Simulation summary

ZrTiPd (No. 107), (100) surface plane, film 7.9 angstroms in thickness / r2SCAN meta-GGA / work function: 3.73 eV
In8TeS2Se5, neutral In vacancy defect (Vac_In) (site 1 of 8) in a sheet, supercell size: 32 atoms / HSE06 hybrid DFT (remark: doubtful) / work function: 5.71 eV
Sc2InN3 (No. 47), neutral N vacancy defect (Vac_N) (site 1 of 4), 24-site supercell, all Δμ = 0 relative to the elemental phases / SOGGA11 / defect formation energy: 2.18 eV
Hf5Ru4Co (No. 123), (101) surface plane, film 6.3 angstroms in thickness / DFT (PBEsol) / calculated band gap: 0.00 eV